When Ag2Au3Ge (space group Cmmm) is calculated with r2SCAN, the electron occupation of the 4d subshell per silver atom is 9.9, the E_F-referenced center of mass of the occupied Ag 4d partial DOS is -4.61 eV, the electron occupation of the 5d subshell per gold atom is 9.7, the E_F-referenced center of mass of the occupied Au 5d partial DOS is -4.57 eV, the electron occupation of the 4s subshell per germanium atom is 1.8 and the E_F-referenced center of mass of the occupied Ge 4s partial DOS is -8.17 eV. We ran r2SCAN on Y4Rh9Si5 (space group R-3m) and found that its electron occupation of the 4d subshell per yttrium atom is 2.0, its E_F-referenced center of mass of the occupied Y 4d partial DOS is -2.65 eV, its electron occupation of the 4d subshell per rhodium atom is 8.4, its E_F-referenced center of mass of the occupied Rh 4d partial DOS is -3.01 eV, its electron occupation of the 3p subshell per silicon atom is 2.7 and its E_F-referenced center of mass of the occupied Si 3p partial DOS is -4.23 eV. We ran r²SCAN+U on CaBiNiO(PO4)2 (space group Pnma) and found that its electron occupation of the 6s subshell per bismuth atom is 1.5, its E_F-referenced center of mass of the occupied Bi 6s partial DOS is -8.55 eV, its electron occupation of the 6p subshell per bismuth atom is 1.2, its E_F-referenced center of mass of the occupied Bi 6p partial DOS is -5.16 eV, its electron occupation of the 3d subshell per nickel atom is 8.2 and its E_F-referenced center of mass of the occupied Ni 3d partial DOS is -2.97 eV. When SrCaNi3 (space group P3m1) is calculated with r²SCAN+rVV10, the electron occupation of the 3d subshell per nickel atom is 9.0 and the E_F-referenced center of mass of the occupied Ni 3d partial DOS is -1.79 eV. We ran r2SCAN on CuWO3F2 (space group P21/m) and found that its electron occupation of the 2p subshell per fluorine atom is 5.6 and its occupied F 2p band center relative to the valence band maximum is -3.63 eV. We ran r2SCAN on Rb2SnH4 (space group P21/m) and found that its electron occupation of the 4p subshell per rubidium atom is 6.0, its occupied Rb 4p band center relative to the valence band maximum is -10.90 eV, its electron occupation of the 5s subshell per tin atom is 1.5, its occupied Sn 5s band center relative to the valence band maximum is -6.26 eV, its electron occupation of the 5p subshell per tin atom is 2.7 and its occupied Sn 5p band center relative to the valence band maximum is -2.38 eV. We ran r2SCAN on Rh5Sn2Ge (space group Pbam) and found that its electron occupation of the 4s subshell per germanium atom is 1.3, its E_F-referenced center of mass of the occupied Ge 4s partial DOS is -9.72 eV, its electron occupation of the 4p subshell per germanium atom is 2.7 and its E_F-referenced center of mass of the occupied Ge 4p partial DOS is -4.30 eV. When K2CdCrCl6 (space group P21/c) is calculated with r²SCAN+U+rVV10, the electron occupation of the 3p subshell per chlorine atom is 5.7 and the occupied Cl 3p band center relative to the valence band maximum is -3.61 eV. When LaRh4Zn8 (space group I4/mmm) is calculated with r2SCAN, the electron occupation of the 5d subshell per lanthanum atom is 2.6, the E_F-referenced center of mass of the occupied La 5d partial DOS is -2.91 eV, the electron occupation of the 4f subshell per lanthanum atom is 0.2, the E_F-referenced center of mass of the occupied La 4f partial DOS is -2.20 eV, the electron occupation of the 4d subshell per rhodium atom is 8.7 and the E_F-referenced center of mass of the occupied Rh 4d partial DOS is -2.36 eV. We ran r2SCAN on Ta2NiPd6 (space group Fmmm) and found that its electron occupation of the 5d subshell per tantalum atom is 3.7, its E_F-referenced center of mass of the occupied Ta 5d partial DOS is -3.62 eV, its electron occupation of the 3d subshell per nickel atom is 8.8, its E_F-referenced center of mass of the occupied Ni 3d partial DOS is -2.16 eV, its electron occupation of the 4d subshell per palladium atom is 9.2 and its E_F-referenced center of mass of the occupied Pd 4d partial DOS is -3.64 eV. We ran r²SCAN+U+rVV10 on Cu2MoO4(SeO3) (space group P21/c) and found that its electron occupation of the 2p subshell per oxygen atom is 4.9 and its occupied O 2p band center relative to the valence band maximum is -3.05 eV. We ran r2SCAN on Ca2MgCu3 (space group R-3m) and found that its electron occupation of the 3d subshell per copper atom is 9.8 and its E_F-referenced center of mass of the occupied Cu 3d partial DOS is -2.95 eV. When CaMnPtGe2 (space group I-4m2) is calculated with r2SCAN, the electron occupation of the 3d subshell per manganese atom is 5.6, the E_F-referenced center of mass of the occupied Mn 3d partial DOS is -3.08 eV, the electron occupation of the 5d subshell per platinum atom is 9.1, the E_F-referenced center of mass of the occupied Pt 5d partial DOS is -3.86 eV, the electron occupation of the 4s subshell per germanium atom is 1.5 and the E_F-referenced center of mass of the occupied Ge 4s partial DOS is -9.23 eV. When LaH3 (space group Fm-3m) is calculated with r2SCAN, the electron occupation of the 5d subshell per lanthanum atom is 1.8, the occupied La 5d band center relative to the valence band maximum is -5.08 eV, the electron occupation of the 4f subshell per lanthanum atom is 0.2, the occupied La 4f band center relative to the valence band maximum is -3.69 eV, the electron occupation of the 1s subshell per hydrogen atom is 1.1 and the occupied H 1s band center relative to the valence band maximum is -4.87 eV. We ran r2SCAN on CaMg2Ir (space group Pnma) and found that its electron occupation of the 5d subshell per iridium atom is 8.9 and its E_F-referenced center of mass of the occupied Ir 5d partial DOS is -2.13 eV. We ran r²SCAN+rVV10 on Sr6Sb2AsSe (space group P21/c) and found that its electron occupation of the 5s subshell per antimony atom is 1.8, its E_F-referenced center of mass of the occupied Sb 5s partial DOS is -9.12 eV, its electron occupation of the 5p subshell per antimony atom is 4.9, its E_F-referenced center of mass of the occupied Sb 5p partial DOS is -2.22 eV, its electron occupation of the 4s subshell per arsenic atom is 1.8 and its E_F-referenced center of mass of the occupied As 4s partial DOS is -10.39 eV.